Computed values

According to transition-state theory on rev-vdW-DF2//r2SCAN+rVV10, the etch step H2O2(g) → H2O (near the surface, with no covalent bond to it) + O (on its neighbour Si), with the surface's Si-Si parted (the first reaction of H2O2 near the C-Si dimer bond of (*Si)2(*SiH)CH; C in place of the reacting Si atom) on mono-H-terminated Si(100)-(2×1) (one H bonded to each dimer atom) (lateral cell area of 1.18 nm²) (remark: r2SCAN+rVV10 missed its lab check on barriers; another bond may react more easily) has a log10 of the rate of crossing the barrier in s⁻¹ (from the gas at 1 Torr, per free site, 25 °C) of 0.9, a log10 of the rate of crossing the barrier in s⁻¹ (from the gas at 1 Torr, per free site, 250 °C) of 1.5, a log10 of the rate of crossing the barrier in s⁻¹ (from the gas at 1 Torr, per free site, 600 °C) of 2.1, a log10 of the rate constant of crossing the barrier in s⁻¹ (from the adsorbed state, 25 °C) of 5.6, a log10 of the rate constant of crossing the barrier in s⁻¹ (from the adsorbed state, 250 °C) of 8.3 and a log10 of the rate constant of crossing the barrier in s⁻¹ (from the adsorbed state, 600 °C) of 9.8. According to transition-state theory on HSE06-D3(BJ)//r2SCAN+rVV10 with a ωB97M-V cluster correction, the etch step (*O)3SiF + CH3F(g) → (*O)2SiF2 + *OCH3 (CH3F breaking the Si-O back bond) on OH-functionalized amorphous SiO2 at 4.1 OH/nm² (at the silicon atom that originally has one 1.58 Å Si-F bond and 1.60, 1.61 and 1.63 Å Si-O bonds, losing the 1.63 Å bond, 1.45 nm² per cell) (remark: r2SCAN+rVV10 missed its lab check on barriers; one patch of a glass that a learned potential made; one site of one small amorphous model; the reference surface relaxed to a lower form; the surface is metastable, as it has a lower form) has a log10 of the rate of crossing the barrier in s⁻¹ (from the gas at 1 Torr, per free site, 25 °C) of -36.7, a log10 of the rate of crossing the barrier in s⁻¹ (from the gas at 1 Torr, per free site, 250 °C) of -20.0, a log10 of the rate of crossing the barrier in s⁻¹ (from the gas at 1 Torr, per free site, 600 °C) of -10.8, a log10 of the rate constant of crossing the barrier in s⁻¹ (from the adsorbed state, 25 °C) of -32.4, a log10 of the rate constant of crossing the barrier in s⁻¹ (from the adsorbed state, 250 °C) of -13.5 and a log10 of the rate constant of crossing the barrier in s⁻¹ (from the adsorbed state, 600 °C) of -3.4.